Calculated properties

At the PBEsol level, the (110) surface of tetragonal Ti₂NbSi [P4₂/n] shows a work function of 3.80 eV.